r2SCAN meta-GGA gives Ta2W2Cu [I4/mmm] an energy of formation of 0.06 eV/atom.

rMS-RPBEl gives W2VSnS8 [P3m1] a density of states within about 0.4 eV of the Fermi level of 0.362 states/eV per atom, a spin polarisation near the Fermi level of 37.73 % and a largest spin moment on one atom of 1.269 μB.

r2SCAN meta-GGA gives Pt<sub>2</sub>Zn<sub>4</sub>GaSi [P-6] a density of states within about 0.4 eV of the Fermi level of 0.145 states/eV per atom and an energy relative to the P-6m2 order of -17.44 meV/atom.

DFT (PBEsol) gives Ag<sub>2</sub>AlInO<sub>4</sub> [P2/m] a bulk modulus of 144 GPa.